With r2SCAN meta-GGA, we obtain for tetragonal NaBrF [I4/mmm, #139] a hole effective mass (harmonic mean over directions) of 1.139 mₑ.
Calculations on cubic BeZn<sub>3</sub>Se<sub>4</sub> [P-43m, #215] with r2SCAN meta-GGA yield a hole effective mass (harmonic mean over directions) of 0.344 mₑ.
Calculations on orthorhombic BaCaAl<sub>4</sub>Se<sub>4</sub>Te<sub>4</sub> [C222, #21] (-0.75% [010] uniaxial strain) with DFT (PBEsol) yield a hole effective mass (harmonic mean over directions) of 0.609 mₑ, a ΔE vs. the undeformed cell of 0.209 meV/atom and a uniaxial stress (tension positive) of -0.291 GPa.
Calculations on KAuCl₄ [P2₁/c] with r2SCAN meta-GGA (remark: doubtful) yield a hole effective mass (harmonic mean over directions) of 3.085 mₑ.
Calculations on orthorhombic InTaO<sub>4</sub> [Cmcm, #63] with r2SCAN meta-GGA yield a hole effective mass (harmonic mean over directions) of 1.465 mₑ.
With r2SCAN meta-GGA, we obtain for tetragonal Rb<sub>2</sub>CaF<sub>2</sub>I<sub>2</sub> [I4/mmm, #139] a hole effective mass (harmonic mean over directions) of 1.062 mₑ, a Hill shear modulus of 13.72 GPa, a Hill-averaged Young's modulus of 33.72 GPa, a second-order elastic constant C<sub>11</sub> of 49.28 GPa and a second-order elastic constant C<sub>12</sub> of 27.36 GPa.
Calculations on B2SbAs [Cm] (+1% uniaxial strain along [100]) with GLLB-SC yield a hole effective mass (harmonic mean over directions) of 0.286 mₑ.
With vdW-DF-cx, we obtain for orthorhombic ScAgHfSe<sub>4</sub> [Imma, #74] a hole effective mass (harmonic mean over directions) of 0.278 mₑ.
Calculations on rhombohedral Hf<sub>3</sub>Zr<sub>2</sub>O<sub>10</sub> [R-3m, #166] with DFT (PBEsol) yield a hole effective mass (harmonic mean over directions) of 0.706 mₑ.
With r2SCAN meta-GGA, we obtain for Ac2CrAlO6 [P4/mmm] (remark: not the ground state) a hole effective mass (harmonic mean over directions) of 1.705 mₑ, a Hill shear modulus of 128.5 GPa, a Hill-averaged Young's modulus of 317.4 GPa, a second-order elastic constant C<sub>11</sub> of 378.0 GPa, a second-order elastic constant C<sub>12</sub> of 101.8 GPa and a second-order elastic constant C<sub>13</sub> of 118.4 GPa.
Calculations on monoclinic Pb<sub>2</sub>Cd<sub>2</sub>ZnSe<sub>5</sub> [Cm, #8] with DFT (PBEsol) yield a hole effective mass (harmonic mean over directions) of 0.334 mₑ.
With r2SCAN meta-GGA, we obtain for GaScLi₂Se₂Te₂ [P1] a hole effective mass (harmonic mean over directions) of 0.684 mₑ.
Calculations on AlAgMo₂O₈ [P3̄m1] with r2SCAN+rVV10 (remark: doubtful) yield a hole effective mass (harmonic mean over directions) of 6.040 mₑ.
Calculations on monoclinic In<sub>3</sub>Al<sub>2</sub>PSb<sub>4</sub> [C2, #5] ((001) in-plane biaxial strain of -3%) with SCAN yield a hole effective mass (harmonic mean over directions) of 0.140 mₑ.
With r2SCAN+D3(BJ)-ATM, we obtain for monoclinic C<sub>6</sub>F<sub>4</sub>Cl<sub>2</sub> [P2<sub>1</sub>/c, #14] (remark: doubtful) a hole effective mass (harmonic mean over directions) of 4.852 mₑ.
Calculations on cubic Sc<sub>2</sub>Sn<sub>2</sub>O<sub>7</sub> [Fd-3m, #227] with DFT (PBEsol) yield a hole effective mass (harmonic mean over directions) of 1.010 mₑ.
With DFT (PBEsol), we obtain for Cd3Zn2Te4Se [Cm] (at 6 GPa) a hole effective mass (harmonic mean over directions) of 0.182 mₑ.
With DFT (PBEsol), we obtain for Ga3Al5PAs7 [Pm] (+1.6% uniaxial strain along [001], other dimensions held) a hole effective mass (harmonic mean over directions) of 0.188 mₑ, a ΔE vs. the undeformed cell of 2.424 meV/atom and a uniaxial stress (tension positive) of 2.217 GPa.
Calculations on tetragonal NOClF<sub>4</sub> [I4cm, #108] (1 GPa) with rev-vdW-DF2 (remark: doubtful) yield a hole effective mass (harmonic mean over directions) of 5.771 mₑ.
Calculations on tetragonal RbCuGe<sub>2</sub> [P4<sub>2</sub>/mmc, #131] with rSCAN (remark: doubtful) yield a hole effective mass (harmonic mean over directions) of 0.424 mₑ.
Calculations on orthorhombic KBa<sub>2</sub>BiO<sub>5</sub> [Immm, #71] ((010) in-plane biaxial strain of -1%) with HSE06 hybrid DFT (remark: doubtful) yield a hole effective mass (harmonic mean over directions) of 1.841 mₑ.
With TASK, we obtain for monoclinic SrPbSCl<sub>2</sub> [P2/m, #10] a hole effective mass (harmonic mean over directions) of 1.588 mₑ.
Calculations on ScGaB2O6 [R-3] with HSE06 hybrid DFT (remark: doubtful) yield a hole effective mass (harmonic mean over directions) of 2.038 mₑ.
With vdW-DF-C09, we obtain for LiCd2GaSe4 [I-42m] a hole effective mass (harmonic mean over directions) of 0.334 mₑ.